Computed values

Q: What does rVV10 give for monoclinic PdSiS3 in C2/m, monoclinic?
A: The electron band mass is 0.49 m_0.

Task: estimate the DFT-r2SCAN result for Al5As2Sb3 in R3m.
Answer: electron band mass 0.13 m_0

Q: What does TASK give for K2Mg2PSb in P4mm?
A: The electron band mass is 0.46 m_0.

Task: estimate the mBJ result for orthorhombic Ga3AlN2P2 in Cmm2, orthorhombic.
Answer: electron band mass 0.20 m_0

Task: estimate the revTPSS result for tetragonal LiAsN2 in I-42d, tetragonal.
Answer: electron band mass 0.40 m_0

Q: What does optPBE-vdW give for tetragonal Mg2CdZnO4 in P-4m2, tetragonal?
A: The electron band mass is 0.26 m_0.

Task: estimate the DFT-r2SCAN result for monoclinic Cd4S3Te in Cm, monoclinic.
Answer: electron band mass 0.13 m_0

Task: estimate the DFT-PBEsol result for trigonal Y2In3Ga3N8 in P3m1, trigonal.
Answer: electron band mass 0.13 m_0

Q: What does PBEsol+U give for monoclinic NaAsTi2O6 in C2/m, monoclinic?
A: The electron band mass is 1.20 m_0.

Task: estimate the DFT-PBEsol result for tetragonal CuCd2GaTe4 in I-4, tetragonal.
Answer: electron band mass 0.03 m_0

Task: estimate the r²SCAN+SOC result for orthorhombic Rb2In4IClBr4 in Cmmm, orthorhombic.
Answer: electron band mass 0.38 m_0

Task: estimate the r²SCAN+D3(BJ)-ATM result for orthorhombic Zn2Hg2SSe2Te in Pmm2, orthorhombic.
Answer: electron band mass 0.05 m_0

Q: What does DFT-PBEsol give for triclinic CuAgAl2S2Se2 in P1, triclinic?
A: The electron band mass is 0.16 m_0.

Q: What does r²SCAN+D3(BJ)-ATM give for KHCl2 in C2/c?
A: The electron band mass is 0.47 m_0.

Task: estimate the DFT-HSE06 result for orthorhombic Pb2SnSeTe2 in Imm2, orthorhombic.
Answer: electron band mass 0.14 m_0

Q: What does TASK give for cubic K2LiSb in F-43m, cubic?
A: The electron band mass is 0.24 m_0.

Q: What does r²SCAN+D3(BJ)-ATM give for trigonal MgBi2O6 in P-31m, trigonal?
A: The electron band mass is 0.22 m_0.

Task: estimate the DFT-HSE06 result for orthorhombic SnGe2SiO8 in Immm, orthorhombic.
Answer: electron band mass 0.29 m_0

Q: What does DFT-r2SCAN give for monoclinic AlGaSb2O8 in P2, monoclinic?
A: The electron band mass is 0.27 m_0.

Task: estimate the r²SCAN+rVV10+SOC result for rhombohedral CaZnBr2 in R-3m, rhombohedral.
Answer: electron band mass 0.53 m_0

Q: What does DFT-r2SCAN give for Sc2BiSb5S12 in P1 (remark: doubtful)?
A: The electron band mass is 0.77 m_0.

Q: What does mTASK give for monoclinic Hf2SSe3 in Pm, monoclinic?
A: The electron band mass is 0.53 m_0.

Task: estimate the mTASK result for tetragonal Ba2AgCuTe2F2 in P-4m2, tetragonal.
Answer: electron band mass 0.34 m_0

Task: estimate the DFT-r2SCAN result for monoclinic Ba2O8IBr3 in C2, monoclinic.
Answer: electron band mass 0.73 m_0